Calculated properties

crystal; symmetry; case; method; remark; result
monoclinic Ti3CN2; P21/m, no. 11; -3% (001) biaxial strain, out-of-plane dimension fixed; DFT (PBE); -; "mean distance to the nearest neighbour 2.084 Å; shortest distance from Ti to its first shell of neighbours 2.078 Å; longest distance from Ti to its first shell of neighbours 2.111 Å"
Sr4As2O; I4/mmm; on the lattice of Sr4P2O; DFT (PBE); -; "mean distance to the nearest neighbour 2.705 Å; mean distance from the As site to its 9 nearest neighbours 3.330 Å"
orthorhombic La2Co3Cu3; Pmmm, no. 47; +2.4% (001) biaxial strain, out-of-plane dimension fixed; DFT-LDA; -; "mean distance to the nearest neighbour 2.689 Å; shortest distance from Co to its first shell of neighbours 2.654 Å; longest distance from Co to its first shell of neighbours 2.997 Å"
TaWN2; Amm2; on the lattice of TaNbN2; DFT (PBEsol); -; "mean distance to the nearest neighbour 2.210 Å; mean distance from the W site to its 6 nearest neighbours 2.212 Å"
HfZr2TaMo2; Imm2; +3% biaxial strain in the (001) plane, other dimensions held; DFT (PBEsol); -; "mean distance to the nearest neighbour 2.848 Å; shortest distance from Zr to its first shell of neighbours 2.752 Å; longest distance from Zr to its first shell of neighbours 3.253 Å"
rhombohedral KInS2; R-3m, no. 166; with the lattice vectors of AgInS2; r2SCAN meta-GGA; -; "mean distance to the nearest neighbour 2.647 Å; mean distance from the K site to its 6 nearest neighbours 2.867 Å"
tetragonal YSc2GaN4; I-4m2, no. 119; with the lattice vectors of YSc2InN4; DFT (PBEsol); -; "mean distance to the nearest neighbour 2.270 Å; mean distance from the Ga site to its 6 nearest neighbours 2.325 Å"
CuZnPCl; -; nanosheet; DFT (PBE); -; "mean distance to the nearest neighbour 2.310 Å; height between the outermost atoms 3.289 Å; lattice constant a 3.931 Å; mean distance from the Cu site to its 4 nearest neighbours 2.383 Å"
WIn2B2; Imm2; +1.12% shear strain between [100] and [010]; DFT (PBEsol); -; "mean distance to the nearest neighbour 2.105 Å; shortest distance from B to its first shell of neighbours 1.718 Å; longest distance from B to its first shell of neighbours 1.718 Å"
trigonal Sc5AlN6; P31m, no. 157; with the lattice vectors of In5AlN6; DFT (PBEsol); -; "mean distance to the nearest neighbour 2.062 Å; mean distance from the Sc site to its 4 nearest neighbours 2.143 Å"
rhombohedral CuScF4; R-3m, no. 166; with the lattice vectors of CuGaF4; DFT (PBE); -; "mean distance to the nearest neighbour 2.116 Å; mean distance from the Sc site to its 8 nearest neighbours 2.135 Å"
orthorhombic TeCrO6; Amm2, no. 38; with the lattice vectors of WCrO6; rev-vdW-DF2; -; "mean distance to the nearest neighbour 1.771 Å; mean distance from the Te site to its 6 nearest neighbours 1.942 Å"
WZrS4; P-6m2; on the lattice of WMoS4; PBE+D3(BJ); -; "mean distance to the nearest neighbour 2.444 Å; mean distance from the Zr site to its 6 nearest neighbours 2.484 Å"
ReO3-type WO3; -; biaxially strained by +1.6% in the (110) plane; DFT-LDA; doubtful; "mean distance to the nearest neighbour 1.892 Å; shortest distance from W to its first shell of neighbours 1.885 Å; longest distance from W to its first shell of neighbours 1.912 Å"
cubic ZnTe; F-43m, no. 216; -1.5% (001) biaxial strain, out-of-plane dimension fixed; DFT (PBE); -; "mean distance to the nearest neighbour 2.648 Å; shortest distance from Zn to its first shell of neighbours 2.648 Å; longest distance from Zn to its first shell of neighbours 2.648 Å"
orthorhombic Sn2AsBr; Pmn21, no. 31; +2% (010) biaxial strain, out-of-plane dimension fixed; rev-vdW-DF2; -; "mean distance to the nearest neighbour 2.791 Å; shortest distance from Br to its first shell of neighbours 2.923 Å; longest distance from Br to its first shell of neighbours 2.923 Å"
trigonal TiMoN2; P-3m1, no. 164; with the lattice vectors of HfMoN2; DFT-LDA; -; "mean distance to the nearest neighbour 2.196 Å; mean distance from the Ti site to its 6 nearest neighbours 2.188 Å"
SnAsSe; -; sheet, on the lattice of GeAsSe; r2SCAN meta-GGA; -; "mean distance to the nearest neighbour 2.490 Å; height between the outermost atoms 3.746 Å; mean distance from the Sn site to its 4 nearest neighbours 2.561 Å"
monoclinic Cu2BaO2; C2/c, no. 15; with the lattice vectors of Cu2PbO2; DFT (PBEsol); -; "mean distance to the nearest neighbour 1.918 Å; mean distance from the Ba site to its 4 nearest neighbours 2.504 Å"
monoclinic YSc3InN5; Cm, no. 8; [010] axis strained by +3.6%, remaining dimensions unchanged; DFT-LDA; -; "mean distance to the nearest neighbour 2.218 Å; shortest distance from In to its first shell of neighbours 2.295 Å; longest distance from In to its first shell of neighbours 2.413 Å"
trigonal Ga6NP3Sb2; P3m1, no. 156; with the lattice vectors of Al6NP3Sb2; r2SCAN meta-GGA; -; "mean distance to the nearest neighbour 2.325 Å; mean distance from the Ga site to its first shell of neighbours 2.416 Å"
WTiSe4; -; nanosheet; DFT (PBEsol); -; "mean distance to the nearest neighbour 2.526 Å; height between the outermost atoms 3.346 Å; lattice constant a 3.322 Å; lattice constant b 5.845 Å; mean distance from the Ti site to its 6 nearest neighbours 2.547 Å"
hexagonal ScVPSb; P63mc, no. 186; strained +3.38% in shear between [0001] and [11-20]; DFT (PBE); -; "mean distance to the nearest neighbour 2.496 Å; shortest distance from V to its first shell of neighbours 2.364 Å; longest distance from V to its first shell of neighbours 2.403 Å"
chalcopyrite ZnSiAs2; -; with the lattice vectors of ZnGeAs2; DFT (PBEsol); -; "mean distance to the nearest neighbour 2.425 Å; mean distance from the Si site to its 4 nearest neighbours 2.406 Å"